Simulation summary

When a surface Al atom (bonded to 6 Ni and 3 Al, and to O of the adsorbate; 0.2 Å above the adsorbate-free surface's top heavy atom) beside intact adsorbed Ti(OMe)4 on bare NiAl (110) substrate (adsorbed at a surface density of 1.08 × 10¹⁴ per cm²) is calculated with RPBE ΔSCF on r2SCAN+rVV10 geometries (remark: its lab check passed, but had no case like this; its calibration, in a metal, may not carry over), the Al 2p3/2 XPS peak position on a Fermi-referenced binding-energy scale calibrated with one measured line is 72.81 eV.
When a surface Al atom (bonded to 6 Ru and 4 Al, and to Al of the adsorbate; 0.1 Å below the adsorbate-free surface's top heavy atom) beside intact adsorbed AlMeCl2 on bare RuAl (110) substrate (adsorbed at a surface density of 1.00 × 10¹⁴ per cm²) is calculated with RPBE ΔSCF on r2SCAN+rVV10 geometries (remark: its lab check passed, but had no case like this; its calibration, in a metal, may not carry over; at best metastable, as a reacted form is lower), the Al 2p3/2 XPS peak position on a Fermi-referenced binding-energy scale calibrated with one measured line is 71.84 eV.
When a surface Al atom (bonded to F and 3 O; 1.6 Å below the adsorbate-free surface's top heavy atom) beside intact adsorbed HBr on a-Al2O3 with F coverage of 7.2 nm⁻² (adsorbed at a surface density of 0.90 × 10¹⁴ per cm²) is calculated with r2SCAN ΔSCF on r2SCAN+rVV10 geometries (remark: its lab check passed, but had no case like this; one small patch, and a learned potential made the glass; the surface is metastable, as it has a lower form; its calibration, in a metal, may not carry over; a bond of the surface opens), the Al 2p3/2 core ionization energy (relative to the vacuum level of the surface with no adsorbate, calibrated using one experimental peak) is 81.02 eV.
When a surface Al atom (bonded to 3 N, and to Cl of the adsorbate; 0.1 Å above the adsorbate-free surface's top heavy atom) beside the adsorbed product of the step MoO2Cl2 → MoO2Cl* + Cl* on bare AlN (10-10) substrate (adsorbed at a surface density of 1.08 × 10¹⁴ per cm²) is calculated with PBEsol ΔSCF on r2SCAN+rVV10 geometries (remark: its lab check passed, but had no case like this; its calibration, in a metal, may not carry over; the product may have lower forms), the Al 2p3/2 core ionization energy (relative to the vacuum level of the surface with no adsorbate, calibrated using one experimental peak) is 78.39 eV.